Calculated properties

With HSE06 with spin-orbit coupling, we obtain for ThO2 [Fm-3m] a band gap by HSE06 with spin-orbit coupling of 6.09 eV and a topological band gap by HSE06 of 0.00 eV.

With HSE06 with spin-orbit coupling, we obtain for NbSe5 [Cmcm] a band gap by HSE06 with spin-orbit coupling of 0.00 eV and a topological band gap by HSE06 of 0.00 eV.

With HSE06 with spin-orbit coupling, we obtain for cadmium polonide (CdPo) [F-43m] a band gap by HSE06 with spin-orbit coupling of 0.00 eV and an inversion energy by HSE06 (negative if inverted) of -0.71 eV.

Calculations on Pb3CdSe4 [Pm-3m] with HSE06 with spin-orbit coupling yield a band gap by HSE06 with spin-orbit coupling of 0.00 eV and an inversion energy by HSE06 (negative if inverted) of -0.06 eV.

With HSE06 with spin-orbit coupling, we obtain for Cs2Se3 [Cmc21] a band gap by HSE06 with spin-orbit coupling of 1.51 eV.

With HSE06 with spin-orbit coupling, we obtain for Sc2GeTe4 [R-3m] a band gap by HSE06 with spin-orbit coupling of 1.03 eV, an inversion energy by HSE06 (negative if inverted) of 1.22 eV and a topological band gap by HSE06 of 0.00 eV.

Calculations on Ge2Te3 [R-3m] with HSE06 with spin-orbit coupling yield a band gap by HSE06 with spin-orbit coupling of 0.00 eV, an inversion energy by HSE06 (negative if inverted) of -0.72 eV and a topological band gap by HSE06 of 0.00 eV.

Calculations on KCuSe2 [Pmmm] with HSE06 with spin-orbit coupling yield a band gap by HSE06 with spin-orbit coupling of 0.00 eV and a topological band gap by HSE06 of 0.00 eV.